formula, system, method, zero-point correction to the activation barrier [eV]
clean Si(001)-(2×1) apart from the reaction site, "reaction SiH2Cl* → SiH2* + Cl* (decomposition of an adsorbed fragment; the group's Cl moves to a surface Si atom that is three or more bonds from its site, and its Si atom bonds to a surface Si atom that is two bonds from its site) at the two atoms of one dimer (Si-SiH2Cl and Si-Cl), A = 2.36 nm² per surface cell", r2SCAN+rVV10, -0.01